First-principles data

ordered WS$_{1.5}$Se$_{0.5}$, two-dimensional structure | PBEsol | average in-plane Young's modulus Y$_{2D}$ 142.5 N/m
trigonal ordered Hg$_{0.5}$Zn$_{0.5}$S (P3m1, no. 156), -0.5% biaxial strain in the (10-10) plane | Stillinger-Weber (force field) | lowest q = 0 optical phonon frequency ν$_{opt}$ (minus sign if imaginary) 77.15 cm-1